Relaxed structures from a DFT study of the aqueous equilibrium [Cu(C6H5N3)(H2O)2]⁺ + C6H5N3 ⇌ [Cu(C6H5N3)2(H2O)2]⁺; ligand, in any protonation state: benzotriazole

They can include metastable forms and fragments. Learned potentials proposed many of the starting structures.

A dissolved species (12 C, 1 Cu, 12 H, 6 N and 1 O atoms, charge +1, singlet), relaxed in B3LYP-D4 in a continuum of water:
32
pbc="F F F"
Cu 0.195 -0.581 -1.288
C 0.397 -3.64 1.487
C 0.293 -4.139 2.795
C -0.061 -3.215 3.767
C -0.303 -1.847 3.46
C -0.199 -1.358 2.168
C 0.159 -2.286 1.174
N 0.347 -2.149 -0.183
N 0.675 -3.304 -0.696
N 0.709 -4.198 0.28
H 0.479 -5.188 3.026
H -0.158 -3.545 4.804
H -0.579 -1.168 4.27
H -0.383 -0.312 1.923
C -0.309 3.423 -2.11
C -0.512 4.752 -1.703
C -0.611 4.957 -0.335
C -0.513 3.889 0.599
C -0.313 2.579 0.194
C -0.211 2.36 -1.191
N -0.015 1.211 -1.927
N 0.013 1.506 -3.199
N -0.161 2.814 -3.323
H -0.586 5.568 -2.423
H -0.769 5.97 0.041
H -0.599 4.114 1.664
H -0.235 1.753 0.902
O 0.476 -1.831 -3.269
H 0.95 -5.167 0.065
H -0.167 3.232 -4.254
H 0.775 -2.681 -2.902
H 1.213 -1.52 -3.818

A dissolved species (12 C, 1 Cu, 10 H and 6 N atoms, charge +1, singlet), relaxed in B3LYP-D4 in a continuum of water:
29
pbc="F F F"
Cu -0.284 -1.408 0.332
C 1.959 -0.372 3.59
C 2.699 0.565 4.33
C 2.795 1.832 3.776
C 2.182 2.165 2.535
C 1.454 1.238 1.807
C 1.351 -0.05 2.362
N 0.717 -1.192 1.923
N 0.899 -2.158 2.784
N 1.633 -1.685 3.777
H 3.166 0.306 5.281
H 3.357 2.604 4.306
H 2.294 3.181 2.151
H 0.98 1.483 0.855
C -2.266 -1.126 -3.235
C -2.673 -0.399 -4.365
C -2.24 0.917 -4.423
C -1.434 1.496 -3.404
C -1.035 0.776 -2.29
C -1.469 -0.56 -2.221
N -1.267 -1.545 -1.279
N -1.873 -2.641 -1.649
N -2.47 -2.407 -2.806
H -3.291 -0.847 -5.144
H -2.525 1.534 -5.279
H -1.125 2.539 -3.508
H -0.417 1.211 -1.502
H -2.999 -3.156 -3.256
H 1.881 -2.301 4.553

A dissolved species (12 C, 1 Cu, 10 H and 6 N atoms, charge +1, singlet), relaxed in B3LYP-D4 in a continuum of water:
29
pbc="F F F"
Cu 0.71 -0.626 0.524
C 2.73 -0.514 -3.037
C 3.18 0.159 -4.184
C 2.819 1.495 -4.28
C 2.044 2.144 -3.279
C 1.601 1.476 -2.148
C 1.961 0.121 -2.042
N 1.701 -0.827 -1.077
N 2.25 -1.964 -1.415
N 2.863 -1.793 -2.574
H 3.775 -0.343 -4.948
H 3.14 2.071 -5.15
H 1.793 3.198 -3.412
H 1.006 1.965 -1.376
C -1.921 -0.199 3.634
C -3.224 -0.123 4.151
C -4.249 -0.237 3.224
C -3.998 -0.42 1.836
C -2.711 -0.494 1.329
C -1.664 -0.381 2.261
N -0.294 -0.411 2.115
N 0.278 -0.263 3.281
N -0.674 -0.137 4.19
H -3.412 0.017 5.216
H -5.285 -0.186 3.567
H -4.848 -0.502 1.156
H -2.508 -0.634 0.266
H 3.354 -2.58 -3.001
H -0.417 -0.012 5.17

A dissolved species (12 C, 1 Cu, 12 H, 6 N and 1 O atoms, charge +1, singlet), relaxed in B3LYP-D4 in a continuum of water:
32
pbc="F F F"
Cu 0.153 -0.379 -0.092
C -3.526 -2.232 0.286
C -4.777 -2.394 0.904
C -5.042 -1.538 1.962
C -4.107 -0.557 2.396
C -2.875 -0.4 1.784
C -2.594 -1.263 0.71
N -1.493 -1.381 -0.107
N -1.695 -2.336 -0.974
N -2.895 -2.851 -0.755
H -5.49 -3.147 0.567
H -5.999 -1.617 2.482
H -4.376 0.087 3.236
H -2.151 0.349 2.109
C 2.504 1.418 -0.456
C 2.701 1.358 -1.848
C 3.761 2.094 -2.354
C 4.605 2.872 -1.515
C 4.419 2.94 -0.142
C 3.346 2.191 0.368
N 2.839 1.994 1.621
N 1.79 1.186 1.605
N 1.571 0.826 0.369
H 2.049 0.761 -2.485
H 3.958 2.08 -3.428
H 5.425 3.433 -1.969
H 5.062 3.536 0.506
O 0.913 -1.542 -2.015
H -3.228 -3.615 -1.345
H 3.165 2.376 2.509
H 0.236 -2.24 -2.051
H 1.752 -2.009 -1.879

A dissolved species with 12 outer waters (12 C, 1 Cu, 36 H, 6 N and 13 O atoms, charge +1, singlet), relaxed in B3LYP-D4 in a continuum of water:
68
pbc="F F F"
Cu -0.603 0.238 0.745
C 0.22 -2.648 3.579
C 0.747 -3.043 4.82
C 1.094 -2.017 5.686
C 0.926 -0.647 5.342
C 0.404 -0.258 4.118
C 0.048 -1.292 3.231
N -0.459 -1.267 1.954
N -0.605 -2.494 1.532
N -0.212 -3.33 2.479
H 0.878 -4.094 5.079
H 1.51 -2.264 6.665
H 1.218 0.116 6.067
H 0.272 0.789 3.845
C -1.332 4.204 -0.139
C -1.427 5.555 0.239
C -1.221 5.826 1.582
C -0.93 4.801 2.526
C -0.836 3.47 2.153
C -1.043 3.183 0.791
N -1.024 2 0.092
N -1.278 2.247 -1.167
N -1.466 3.547 -1.326
H -1.65 6.339 -0.486
H -1.283 6.859 1.934
H -0.779 5.078 3.571
H -0.614 2.677 2.868
O 0.62 -0.651 -0.912
H -0.157 -4.35 2.242
H -1.689 3.929 -2.284
H 1.329 -1.216 -0.515
H 1.091 -0.045 -1.53
O -1.857 0.527 -3.366
H -2.352 -0.273 -3.054
H -1.639 1.05 -2.561
O -3.184 -1.714 -2.534
H -2.469 -2.174 -2.025
H -3.868 -1.506 -1.88
O 4.068 -1.009 -1.976
H 4.881 -0.528 -1.758
H 3.43 -0.318 -2.269
O 2.085 0.814 -2.699
H 1.547 0.699 -3.528
H 2.213 1.768 -2.591
O 0.448 0.401 -4.807
H 0.569 -0.481 -5.19
H -0.414 0.359 -4.318
O 0.236 -5.816 1.439
H 0.609 -5.423 0.606
H -0.521 -6.35 1.154
O 2.623 -2.253 0.016
H 2.929 -2.039 0.927
H 3.273 -1.854 -0.609
O -2.104 4.492 -3.8
H -2.479 3.72 -4.3
H -1.334 4.779 -4.314
O -3.099 2.278 -5.028
H -4.061 2.211 -4.931
H -2.725 1.582 -4.428
O -1.02 -2.81 -1.291
H -1.107 -2.856 -0.314
H -0.446 -2.014 -1.392
O 1.236 -4.528 -0.764
H 1.807 -3.791 -0.443
H 0.44 -4.062 -1.095
O 3.406 -1.717 2.613
H 4.295 -1.334 2.673
H 2.832 -1.07 3.053

A dissolved species with 12 outer waters (12 C, 1 Cu, 34 H, 6 N and 12 O atoms, charge +1, singlet), relaxed in B3LYP-D4 in a continuum of water:
65
pbc="F F F"
Cu 0.123 1.827 -0.167
C 2.886 2.603 2.763
C 3.781 3.444 3.449
C 3.857 4.75 2.992
C 3.078 5.216 1.895
C 2.197 4.389 1.219
C 2.112 3.06 1.675
N 1.363 1.99 1.25
N 1.637 0.953 2
N 2.535 1.292 2.902
H 4.376 3.083 4.288
H 4.535 5.449 3.487
H 3.183 6.257 1.583
H 1.596 4.737 0.377
C -2.324 1.714 -3.449
C -2.855 2.272 -4.625
C -2.418 3.548 -4.941
C -1.487 4.253 -4.127
C -0.964 3.704 -2.969
C -1.402 2.408 -2.639
N -1.096 1.574 -1.59
N -1.762 0.454 -1.721
N -2.496 0.518 -2.815
H -3.568 1.728 -5.246
H -2.796 4.032 -5.844
H -1.182 5.257 -4.43
H -0.25 4.236 -2.338
H -3.082 -0.313 -3.089
H 2.864 0.537 3.582
O 1.622 -3.271 0.12
H 2.12 -2.766 -0.541
H 1.213 -2.587 0.717
O 4.971 -2.241 2.944
H 5.286 -1.727 2.185
H 4.425 -2.969 2.553
O -3.845 -1.753 -3.477
H -4.316 -1.747 -4.324
H -4.507 -2.058 -2.794
O -1.406 -3.077 -3.528
H -2.283 -2.625 -3.528
H -0.775 -2.394 -3.803
O -4.578 -1.88 0.835
H -3.608 -1.743 0.673
H -4.906 -1.023 1.146
O 0.376 -1.568 1.796
H 0.787 -0.673 1.823
H -0.495 -1.47 1.339
O 3.227 -0.76 4.476
H 3.876 -1.282 3.943
H 2.414 -1.322 4.496
O 0.913 -2.291 4.383
H 1.118 -3.238 4.408
H 0.629 -2.112 3.454
O 3.388 -4.264 1.999
H 3.882 -5.006 1.618
H 2.782 -3.961 1.28
O -5.572 -2.586 -1.598
H -6.446 -2.179 -1.696
H -5.251 -2.303 -0.702
O -0.976 -3.841 -0.9
H -1.054 -3.598 -1.853
H -0.029 -3.726 -0.666
O -1.926 -1.592 0.297
H -1.855 -0.904 -0.401
H -1.637 -2.433 -0.148

A dissolved species with 12 outer waters (12 C, 1 Cu, 38 H, 6 N and 14 O atoms, charge +1, singlet), relaxed in B3LYP-D4 in a continuum of water:
71
pbc="F F F"
Cu 0.315 -0.184 1.107
C -2.145 2.182 3.547
C -2.992 2.309 4.663
C -3.098 1.191 5.475
C -2.395 -0.016 5.2
C -1.561 -0.14 4.101
C -1.443 0.99 3.27
N -0.725 1.197 2.117
N -0.951 2.412 1.702
N -1.79 3.021 2.534
H -3.532 3.234 4.872
H -3.742 1.232 6.357
H -2.523 -0.863 5.877
H -1.02 -1.061 3.879
C -1.852 -3.031 -1.021
C -3.09 -3.534 -1.457
C -4.214 -2.985 -0.859
C -4.123 -1.972 0.137
C -2.902 -1.477 0.565
C -1.753 -2.026 -0.034
N -0.416 -1.763 0.146
N 0.271 -2.535 -0.652
N -0.558 -3.297 -1.354
H -3.157 -4.31 -2.22
H -5.203 -3.338 -1.16
H -5.045 -1.579 0.571
H -2.826 -0.701 1.328
O 1.273 0.832 -0.677
O 2.056 -0.483 2.41
H -2.087 4.007 2.323
H -0.172 -3.954 -2.079
H 0.759 0.461 -1.441
H 1.039 1.783 -0.673
H 2.4 0.366 2.725
H 2.838 -0.959 2.035
O -2.538 5.541 1.762
H -2.268 5.57 0.809
H -2.052 6.263 2.188
O 5.676 0.115 -0.029
H 5.728 0.925 0.5
H 5.229 -0.544 0.553
O 3.07 -2.522 -1.053
H 2.095 -2.529 -0.889
H 3.254 -1.615 -1.401
O 0.505 -4.853 -3.342
H 0.75 -5.756 -3.088
H 1.367 -4.387 -3.518
O 0.245 3.488 -0.545
H 0.996 4.042 -0.28
H -0.172 3.163 0.298
O 3.61 0.071 -1.867
H 2.848 0.465 -1.378
H 4.396 0.189 -1.284
O 2.34 -0.749 -4.178
H 2.931 -0.408 -3.468
H 2.608 -0.287 -4.987
O 2.817 -3.475 -3.675
H 2.628 -2.579 -4.032
H 3.011 -3.286 -2.729
O -0.057 -0.029 -2.89
H -0.291 0.9 -3.117
H 0.716 -0.254 -3.453
O -0.56 2.694 -3.144
H -0.306 3.002 -2.248
H -1.481 2.975 -3.253
O 4.169 -1.796 1.301
H 3.782 -2.202 0.479
H 4.564 -2.523 1.806
O -1.745 5.473 -0.862
H -1.057 4.771 -0.856
H -2.443 5.135 -1.443
